First-principles data

## SrGaSbO5 in C2/c, #15, hole transport
r2SCAN+SOC results
maximum PF/τ at 300 K: 14 ×10¹⁰ W/(m K² s)
maximum PF/τ at 600 K: 19 ×10¹⁰ W/(m K² s)
maximum PF/τ at 900 K: 21 ×10¹⁰ W/(m K² s)

## CoCrV4O12 in P1, #1
r2SCAN+U results
phonon cutoff frequency: 1001 1/cm
maximum ωLO(Γ): 991 1/cm
centroid of the phonon DOS: 397 1/cm
Debye characteristic temperature from the first moment of the phonon spectrum: 762 K
maximum phonon gap: 41 1/cm
zero-point energy (ZPE): 73.8 meV atom⁻¹

## BaAu2SnS4 in I222, electrons
HSE06+SOC results
maximum PF/τ at 300 K: 3.8 ×10¹⁰ W/(m K² s)
maximum PF/τ at 600 K: 7.7 ×10¹⁰ W/(m K² s)
maximum PF/τ at 900 K: 12 ×10¹⁰ W/(m K² s)

## GaZrSbO6 in P4_2nm, #102, at 300 K
r²SCAN results
lattice thermal conductivity along the a axis: 10 W/(m·K)
phonon thermal conductivity along b: 10 W/(m·K)
LTC along the c-axis: 11 W/(m·K)

## pyrite platinum diphosphide
HSE06+SOC results
Seebeck coefficient at zero doping and T = 900 K: 648 μV K⁻¹

## rocksalt rubidium fluoride in Fm-3m, #225, hole transport
r2SCAN+SOC results
maximum PF/τ at 300 K: 69 ×10¹⁰ W/(m K² s)
maximum PF/τ at 600 K: 85 ×10¹⁰ W/(m K² s)
maximum PF/τ at 900 K: 83 ×10¹⁰ W/(m K² s)

## CsYCdTe3 in Cmcm
r2SCAN+rVV10 results
single-axis rms displacement u_rms (Cs, 298 K): 0.161 Å
single-axis rms displacement u_rms (Y, 298 K): 0.116 Å
single-axis rms displacement u_rms (Cd, 298 K): 0.134 Å
single-axis rms displacement u_rms (Te, 298 K): 0.119 Å

## potassium sulfocyanide in Pbcm, #57, conduction-band electrons
HSE06+SOC results
thermopower at 300 K for a doping level of 1e+18 cm⁻³: -545 μV K⁻¹
thermopower at 300 K for a doping level of 1e+19 cm⁻³: -349 μV K⁻¹
thermopower at 300 K for a doping level of 1e+20 cm⁻³: -169 μV K⁻¹
thermopower at 300 K for a doping level of 1e+21 cm⁻³: -61 μV K⁻¹

## NiRhAs in P4/nmm
r²SCAN results
total e–ph coupling constant: 0.12
percentage of the electron-phonon coupling constant λ from the three lowest branches: 38 %
superconducting transition temperature: 0.00 K
anisotropic Tc: 0.00 K
phonon-enhanced Sommerfeld coefficient: 1.1 mJ/(K² mol of formula units)
density of states at the Fermi level for both spins: 0.13 per eV per atom

## ZnIn2SnSb4 in I-42m, #121
r2SCAN+SOC results
remark: The undoped crystal's own electrons and holes change the coefficient by 10 μV/K or more up to 10¹⁹ per cm³ at 300 K, up to 10¹⁹ at 600 K and up to 10²⁰ at 900 K, and the second set's often at heavier doping and lower temperature too. Those values, of which some even have their sign reversed, hang on the gap, and on giving electrons and holes the same relaxation time. r2SCAN usually makes a gap too narrow. HSE06 gives these bands a gap of 0.22 eV
a-axis Seebeck coefficient αa (undoped, T = 300 K): -87 μV K⁻¹
a-axis Seebeck coefficient αa (undoped, T = 600 K): -106 μV K⁻¹
a-axis Seebeck coefficient αa (undoped, T = 900 K): -101 μV K⁻¹
thermoelectric power of the undoped crystal parallel to the c axis at 300 K: -78 μV K⁻¹
thermoelectric power of the undoped crystal parallel to the c axis at 600 K: -80 μV K⁻¹
thermoelectric power of the undoped crystal parallel to the c axis at 900 K: -60 μV K⁻¹

## Ca2FeAlAsO3 in P4/nmm, #129
r²SCAN results
calculated band-gap energy: 0.0 eV
measured: band gap = 0 eV (42622 type, a metal, no gap)

## CaTi2SnO6 in Amm2, #38, hole transport
r2SCAN+SOC results
thermopower at 900 K for a doping level of 1e+18 cm⁻³: 702 μV K⁻¹
thermopower at 900 K for a doping level of 1e+19 cm⁻³: 504 μV K⁻¹
thermopower at 900 K for a doping level of 1e+20 cm⁻³: 307 μV K⁻¹
thermopower at 900 K for a doping level of 1e+21 cm⁻³: 127 μV K⁻¹

## YInSe2 in R-3m, #166, hole transport
HSE06+SOC results
maximum PF/τ at 300 K: 2.2 ×10¹⁰ W/(m K² s)
maximum PF/τ at 600 K: 6.1 ×10¹⁰ W/(m K² s)
maximum PF/τ at 900 K: 11 ×10¹⁰ W/(m K² s)

## Rb4ZnSb2 in R-3m, #166
r2SCAN+rVV10 results
vibrational Helmholtz free energy at 50 K: 11 meV atom⁻¹
vibrational Helmholtz free energy at 100 K: 0.0 meV atom⁻¹
vibrational Helmholtz free energy at 200 K: -39 meV atom⁻¹
vibrational Helmholtz free energy at 298 K: -89 meV atom⁻¹
vibrational Helmholtz free energy at 600 K: -289 meV atom⁻¹
vibrational Helmholtz free energy at 1000 K: -614 meV atom⁻¹

## scheelite-type AgTcO4 in I41/a, electrons
HSE06+SOC results
maximum PF/τ at 300 K: 8.9 ×10¹⁰ W/(m K² s)
maximum PF/τ at 600 K: 19 ×10¹⁰ W/(m K² s)
maximum PF/τ at 900 K: 27 ×10¹⁰ W/(m K² s)

## LuBi2O4Cl in P4/mmm, electrons
HSE06+SOC results
thermopower at 900 K for a doping level of 1e+18 cm⁻³: -490 μV K⁻¹
thermopower at 900 K for a doping level of 1e+19 cm⁻³: -295 μV K⁻¹
thermopower at 900 K for a doping level of 1e+20 cm⁻³: -124 μV K⁻¹